Simulation summary

formula; symmetry; case; functional; vacuum work function [eV]
PtSeTe(010); C2/m; 8.0 Å film; mBEEF; 5.27
TiV2WN2(100); Imm2; 7.9 Å film; hybrid DFT (HSE06); 3.67
RhNi3Al4(110); P4/mmm; 8.2 Å film; HSEsol; 4.87
IrPt2(10-10); P-3m1; 16.7 Å film; DFT-PBEsol; 5.56
CaNbBi2O8(010); Cmmm; 10.7 Å film; DFT-PBEsol; 6.08
Ti2InN(11-20); R3m; 4.6 Å film; HISS; 3.77
Y2Ni6B(111); Fm-3m; 17.8 Å film; DFT (LDA); 3.99
Zr3Rh2PdAl3(10-10); P-62m; 6.2 Å film; TASK; 3.28
SrRuGa; -; (101) film, about 8 Å thick (on the ordered crystal's own axes), with Ge for the outermost Ga; MS-PBEl; 3.55
ScTa4Fe5; P4/mmm; (110) surface, 8.6 Å film; DFT-PBEsol; 4.42
VW2Ge3Si3(110); I4mm; 4.6 Å film; GAM; 4.30
Ni4InSb; Cmcm; (010) surface, 8.7 Å film; v2-sregTM; 4.11
HfV6Sn6(10-11); P6/mmm; 12.4 Å film; optB88-vdW; 4.49
V2WMo2(0001); R-3m; 13.3 Å film; DFT-PBEsol; 4.02
Ta2RuAl3; P63/mmc; (10-10) surface, 4.4 Å film; hybrid DFT (HSE06); 3.92
TaW5(100); C2/m; 19.0 Å film; DFT (r2SCAN); 4.17
Ta5W(110); P4/mmm; 6.9 Å film; DFT (LDA); 4.56
TaGeTe4; Cmc21; sheet, 1 layer; MS-PBEl; 4.35
brucite-type H2CoO2; -; sheet, 2 layers; rev-vdW-DF2; 2.24
Sr2TaO4(100); I4/mmm; 10.0 Å film; N12; 2.41
SnSi3C2Ge2(11-20); P3m1; 5.4 Å film; DFT-PBEsol; 4.80
ordered Hf0.5Zr1.5S3(010); C2/m; 16.0 Å film; DFT-PBEsol; 4.13
Zr6B2CS3(100); C2/m; 7.5 Å film; DFT-PBEsol; 3.70
TaCo2Ni(100); I-4m2; 7.2 Å film; vdW-DF-cx; 4.23